triclinic Nb₂O₂Br₃Cl [P1] | an independent-particle absorption spectrum (r2SCAN+D4, shifted to HSE06's gap) (remark: by direct transitions alone, 0.29 eV above the indirect gap) | optical absorption edge taken at α = 1 μm⁻¹ 2.10 eV
orthorhombic RbMoAsO₆ [Ima2] | r2SCAN with independent particles and HSE06's gap, where absorption reaches 1 per μm | optical absorption edge taken at α = 1 μm⁻¹ 3.57 eV